Simulation summary

Calculations on Hg2Cd2MgTe5 [#12] (under 8 GPa pressure) with DFT (r2SCAN) yield a maximum first-shell bond length around cadmium of 2.943 Å and a volume change of -11.29 %.
With PET-MAD-S 1.6 (machine-learned potential), we obtain for Co2ScC [#180] (under 5 GPa pressure) an average volume per atom of 10.9 A^3/atom.
With r²SCANh, we obtain for AgCa2LiCl6 [#146] a calculated energy band gap of 5.10 eV.
With DFT (PBEsol), we obtain for Au4Mo [#12] a minimum first-shell distance around Mo of 2.835 Å and a maximum first-shell bond length around molybdenum of 2.865 Å.
With MACE-MPA-0 (machine-learned potential), we obtain for Ca3SiO [#74] (ε_biax = -1.5% in the (010) plane) a strain energy of 3.694 meV per atom and a mean in-plane stress σ∥ (positive = tensile) of -1.880 GPa.
Calculations on LaInCl6 [C2/c] with r²SCAN+D3(BJ) (remark: doubtful: it includes the strain energy of another functional's geometry) yield a heat of formation of -2.05 eV per atom.
Calculations on Mn6B2Si [#71] (-2.4% equibiaxial strain in (100), other strain components zero) with DFT (r2SCAN) yield a mean nearest-neighbour distance of 2.029 Å, a minimum first-shell distance around Mn of 2.001 Å and a maximum first-shell bond length around manganese of 2.644 Å.
With HSEsol, we obtain for InAgCdMgS4 [#8] (+1.8% shear, axes [001] and [010]) an optical absorption threshold at 10 per micron of 3.751 eV, a reflectance (589 nm) of 17.20 %, a real part of the complex refractive index at 589 nm of 2.408, an extinction coefficient at 589 nm of 0.139, a real part of the complex refractive index at 193 nm of 2.366 and an extinction coefficient at 193 nm of 1.401.
Calculations on Zr2HfBa3Sb6 [#12] with hybrid DFT (HSE06) yield a heat of formation of -0.95 eV per atom.
With DFT (r2SCAN), we obtain for CuMo6Ti5 [#71] an average DOS within approximately ±0.4 eV of the Fermi level of 1.202 states/eV per atom.
With GFN1-xTB (tight binding), we obtain for Ti2SnPtS8 [P3m1] (-2.4% biaxial strain in the (0001) plane) (remark: doubtful: it relaxed to a cell whose proportions differ from the given one's by over 8%) an average volume per atom of 16.6 A^3/atom.
Calculations on Sn2PbSr3O9 [#164] (under 8 GPa pressure) with SG4 yield a calculated direct gap Eg,dir of 1.208 eV.
Calculations on In4NP2As [#115] (Pmm2 atomic arrangement with 57% mixed pairs) with PET-OMat-S (machine-learned potential) yield an average volume per atom of 24.1 A^3/atom.
With DFT (r2SCAN), we obtain for ZnCaAsH [#166] an average electron effective mass of 0.47 mₑ.
Calculations on GaSiP [R3m] with OFR2 yield an average electron effective mass of 0.34 mₑ.
Calculations on Ru3Cr [#221] (uniaxial strain ∥ [001]: +1.6%) with hybrid DFT (HSE06) yield an average DOS within approximately ±0.2 eV of the Fermi level of 0.679 states/eV per atom.